With r²SCAN, we obtain for La₈Sb₃As₂S₃ (space group C2/m) (-0.5% uniaxial strain along [001]) a lattice constant a of 15.23 Å, a lattice constant b of 8.855 Å, a lattice constant c of 8.775 Å, a density of 5.894 g/cm³, a mean distance to the nearest neighbour of 3.089 Å and a shortest distance from La to its first shell of neighbours of 3.043 Å.

Calculations on β-oxygen (at 1.5 GPa) with r2SCAN+D3(BJ)+SOC yield a computed band gap of 2.0 eV.